Within r²SCAN, trigonal CaMgRh2Ge2 [P-3m1, no. 164] is found to have an ab-plane electron-phonon resistivity at room temperature of 15.30 μΩ-cm, a c-axis resistivity due to electron-phonon scattering at room temperature of 57.76 μΩ-cm, an electron-phonon coupling constant λ of 0.441 and an electron mean free path λ (300 K) of 7.233 nm. Within GGA-PBEsol, BaPdZn2Si [I4mm] (+1.5% shear strain between [110] and [001]) (remark: without LO-TO splitting) is found to have a highest Γ-point phonon frequency of 285 cm⁻¹. Within HSE, tetragonal ZrScInAl [I4/mmm, no. 139] is found to have a bulk modulus K of 90 GPa. Within rigid-ion Morse (force field), trigonal Mg2CoO3 [P-3m1, no. 164] is found to have a highest phonon frequency at q = 0 for the cell used in the calculation of 695.2 cm⁻¹. tetragonal ordered Sr0.75Ca0.25Cl2 [I4/mmm, no. 139] was studied in HSE12s, where its bulk modulus K equals 38 GPa. B20 PdGa (fixed PdAl cell) was studied in r²SCAN+rVV10, where its density of states N(E) averaged over approximately E_F ± 0.2 eV equals 0.251 states/eV per atom. rhombohedral CdPbF6 [R-3, no. 148] (fixed CdRhF6 cell) was studied in GGA-PBEsol, where its lowest Γ-point phonon frequency excluding acoustic modes (imaginary reported as negative) equals 77.52 cm⁻¹. orthorhombic TlHIBr [Ima2, no. 46] was studied in GGA-PBEsol, where its atomic volume equals 29.4 Å^3/atom.